{"formula": "strontium hafnium oxide SrHfO₃", "sg": "P4/mbm", "xc": "r²SCAN + spin-orbit coupling", "valence-band spin-splitting energy [meV]": 0.00, "k-linear spin-splitting coefficient of the valence band [eV Å]": 0.00, "spin splitting ΔCB [meV]": 0.00, "spin-splitting coefficient αCB [eV Å]": 0.00}
{"formula": "Rb3Y3HfS8", "sg": "R-3m", "xc": "r²SCAN + spin-orbit coupling", "valence-band spin-splitting energy [meV]": 0.00, "k-linear spin-splitting coefficient of the valence band [eV Å]": 0.00, "spin splitting ΔCB [meV]": 0.00, "spin-splitting coefficient αCB [eV Å]": 0.00}
{"formula": "Ba₂InO₃Br", "sg": "P4/nmm", "xc": "r²SCAN + spin-orbit coupling", "valence-band spin-splitting energy [meV]": 0.00, "k-linear spin-splitting coefficient of the valence band [eV Å]": 0.00, "spin splitting ΔCB [meV]": 0.00, "spin-splitting coefficient αCB [eV Å]": 0.00}
{"formula": "(H₃O)₂ZrF₆", "sg": "C2/c", "xc": "r²SCAN + spin-orbit coupling", "valence-band spin-splitting energy [meV]": 0.00, "k-linear spin-splitting coefficient of the valence band [eV Å]": 0.00, "spin splitting ΔCB [meV]": 0.00, "spin-splitting coefficient αCB [eV Å]": 0.00}
{"formula": "Cs-K-Cd-Sn compound CsK₃Cd₂Sn₂", "sg": "Pm", "xc": "r²SCAN + spin-orbit coupling", "valence-band spin-splitting energy [meV]": 0.00, "spin splitting ΔCB [meV]": 15}
{"formula": "Ga₂AsS₄", "sg": "P4/nnc", "xc": "r²SCAN + spin-orbit coupling", "valence-band spin-splitting energy [meV]": 0.00, "k-linear spin-splitting coefficient of the valence band [eV Å]": 0.00, "spin splitting ΔCB [meV]": 0.00, "spin-splitting coefficient αCB [eV Å]": 0.00}
{"formula": "rubidium chloride RbCl₃", "sg": "Pnma", "xc": "r²SCAN + spin-orbit coupling", "valence-band spin-splitting energy [meV]": 0.00, "k-linear spin-splitting coefficient of the valence band [eV Å]": 0.00, "spin splitting ΔCB [meV]": 0.00, "spin-splitting coefficient αCB [eV Å]": 0.00}
{"formula": "thallium uranium titanium oxide Tl₂U₃TiO₁₂", "sg": "R3̄m", "xc": "r²SCAN + spin-orbit coupling", "valence-band spin-splitting energy [meV]": 0.00, "k-linear spin-splitting coefficient of the valence band [eV Å]": 0.00, "spin splitting ΔCB [meV]": 0.00, "spin-splitting coefficient αCB [eV Å]": 0.00}
{"formula": "SrGaNbO5", "sg": "C2/c", "xc": "r²SCAN + spin-orbit coupling", "valence-band spin-splitting energy [meV]": 0.00, "k-linear spin-splitting coefficient of the valence band [eV Å]": 0.00, "spin splitting ΔCB [meV]": 0.00, "spin-splitting coefficient αCB [eV Å]": 0.00}
{"formula": "cerium ruthenium sulfide CeRuS₃", "sg": "Pnma", "xc": "r²SCAN + spin-orbit coupling", "valence-band spin-splitting energy [meV]": 0.00, "k-linear spin-splitting coefficient of the valence band [eV Å]": 0.00, "spin splitting ΔCB [meV]": 0.00, "spin-splitting coefficient αCB [eV Å]": 0.00}
{"formula": "RbKAs₂S₄", "sg": "C2", "xc": "r²SCAN + spin-orbit coupling", "valence-band spin-splitting energy [meV]": 1, "spin splitting ΔCB [meV]": 2}
{"formula": "Tl₂GeCl₂F₄", "sg": "C2/m", "xc": "r²SCAN + spin-orbit coupling", "valence-band spin-splitting energy [meV]": 0.00, "k-linear spin-splitting coefficient of the valence band [eV Å]": 0.00, "spin splitting ΔCB [meV]": 0.00, "spin-splitting coefficient αCB [eV Å]": 0.00}
{"formula": "NaLiAs₂S₄", "sg": "P1", "xc": "r²SCAN + spin-orbit coupling", "valence-band spin-splitting energy [meV]": 19, "spin splitting ΔCB [meV]": 8}
{"formula": "RbSb2", "sg": "C2/m", "xc": "r²SCAN + spin-orbit coupling", "valence-band spin-splitting energy [meV]": 0.00, "k-linear spin-splitting coefficient of the valence band [eV Å]": 0.00, "spin splitting ΔCB [meV]": 0.00, "spin-splitting coefficient αCB [eV Å]": 0.00}
{"formula": "calcium tin bromide Ca₂SnBr₆", "sg": "R3̄m", "xc": "r²SCAN + spin-orbit coupling", "valence-band spin-splitting energy [meV]": 0.00, "k-linear spin-splitting coefficient of the valence band [eV Å]": 0.00, "spin splitting ΔCB [meV]": 0.00, "spin-splitting coefficient αCB [eV Å]": 0.00}
{"formula": "Cs2ThCl4F2", "sg": "C2/m", "xc": "r²SCAN + spin-orbit coupling", "valence-band spin-splitting energy [meV]": 0.00, "k-linear spin-splitting coefficient of the valence band [eV Å]": 0.00, "spin splitting ΔCB [meV]": 0.00, "spin-splitting coefficient αCB [eV Å]": 0.00}
{"formula": "RaH₂Cl₄", "sg": "Fddd", "xc": "r²SCAN + spin-orbit coupling", "valence-band spin-splitting energy [meV]": 0.00, "k-linear spin-splitting coefficient of the valence band [eV Å]": 0.00, "spin splitting ΔCB [meV]": 0.00, "spin-splitting coefficient αCB [eV Å]": 0.00}
{"formula": "spinel Li₂ZnCl₄", "xc": "r²SCAN + spin-orbit coupling", "valence-band spin-splitting energy [meV]": 0.00, "k-linear spin-splitting coefficient of the valence band [eV Å]": 0.00, "spin splitting ΔCB [meV]": 0.00, "spin-splitting coefficient αCB [eV Å]": 0.00}
{"formula": "sodium magnesium technetium nitride NaMg₂TcN₄", "sg": "Pmn2₁", "xc": "r²SCAN + spin-orbit coupling", "valence-band spin-splitting energy [meV]": 1, "spin splitting ΔCB [meV]": 0.00}
{"formula": "calcium copper nitride CaCuN", "sg": "C2/c", "xc": "r²SCAN + spin-orbit coupling", "valence-band spin-splitting energy [meV]": 0.00, "k-linear spin-splitting coefficient of the valence band [eV Å]": 0.00, "spin splitting ΔCB [meV]": 0.00, "spin-splitting coefficient αCB [eV Å]": 0.00}
{"formula": "SrSO₄", "sg": "Pnma", "xc": "r²SCAN + spin-orbit coupling", "valence-band spin-splitting energy [meV]": 0.00, "k-linear spin-splitting coefficient of the valence band [eV Å]": 0.00, "spin splitting ΔCB [meV]": 0.00, "spin-splitting coefficient αCB [eV Å]": 0.00}
{"formula": "C13H11NO3S", "sg": "P-1", "xc": "r²SCAN + spin-orbit coupling", "valence-band spin-splitting energy [meV]": 0.00, "k-linear spin-splitting coefficient of the valence band [eV Å]": 0.00, "spin splitting ΔCB [meV]": 0.00, "spin-splitting coefficient αCB [eV Å]": 0.00}
{"formula": "BaH₄I₂O₁₀·2H₂O", "sg": "C2/c", "xc": "r²SCAN + spin-orbit coupling", "valence-band spin-splitting energy [meV]": 0.00, "k-linear spin-splitting coefficient of the valence band [eV Å]": 0.00, "spin splitting ΔCB [meV]": 0.00, "spin-splitting coefficient αCB [eV Å]": 0.00}
{"formula": "LiBO₂", "sg": "I4̄2d", "xc": "r²SCAN + spin-orbit coupling", "valence-band spin-splitting energy [meV]": 0.00, "spin splitting ΔCB [meV]": 0.00}
{"formula": "C₂₂H₂₀N₂O₃", "sg": "P1", "xc": "r²SCAN + spin-orbit coupling", "valence-band spin-splitting energy [meV]": 0.00, "spin splitting ΔCB [meV]": 0.00}
{"formula": "Rb₃In(OH)₆", "sg": "R3̄c", "xc": "r²SCAN + spin-orbit coupling", "valence-band spin-splitting energy [meV]": 0.00, "k-linear spin-splitting coefficient of the valence band [eV Å]": 0.00, "spin splitting ΔCB [meV]": 0.00, "spin-splitting coefficient αCB [eV Å]": 0.00}
{"formula": "potassium aluminum tungsten oxide KAlWO₅", "sg": "C2/c", "xc": "r²SCAN + spin-orbit coupling", "valence-band spin-splitting energy [meV]": 0.00, "k-linear spin-splitting coefficient of the valence band [eV Å]": 0.00, "spin splitting ΔCB [meV]": 0.00, "spin-splitting coefficient αCB [eV Å]": 0.00}
{"formula": "Ba₄TeSeS₂", "sg": "P2/m", "xc": "r²SCAN + spin-orbit coupling", "valence-band spin-splitting energy [meV]": 0.00, "k-linear spin-splitting coefficient of the valence band [eV Å]": 0.00, "spin splitting ΔCB [meV]": 0.00, "spin-splitting coefficient αCB [eV Å]": 0.00}
{"formula": "barium silver bromide BaAgBr₃", "sg": "C2/m", "xc": "r²SCAN + spin-orbit coupling", "valence-band spin-splitting energy [meV]": 0.00, "k-linear spin-splitting coefficient of the valence band [eV Å]": 0.00, "spin splitting ΔCB [meV]": 0.00, "spin-splitting coefficient αCB [eV Å]": 0.00}
{"formula": "C₈H₁₂N₂O₅", "sg": "P1̄", "xc": "r²SCAN + spin-orbit coupling", "valence-band spin-splitting energy [meV]": 0.00, "k-linear spin-splitting coefficient of the valence band [eV Å]": 0.00, "spin splitting ΔCB [meV]": 0.00, "spin-splitting coefficient αCB [eV Å]": 0.00}
{"formula": "lithium nickel protactinium sulfide LiNiPaS₃", "sg": "P2₁/m", "xc": "r²SCAN + spin-orbit coupling", "valence-band spin-splitting energy [meV]": 0.00, "k-linear spin-splitting coefficient of the valence band [eV Å]": 0.00, "spin splitting ΔCB [meV]": 0.00, "spin-splitting coefficient αCB [eV Å]": 0.00}
{"formula": "LiMg2TcN4", "sg": "Pmn21", "xc": "r²SCAN + spin-orbit coupling", "valence-band spin-splitting energy [meV]": 0.00, "spin splitting ΔCB [meV]": 0.00}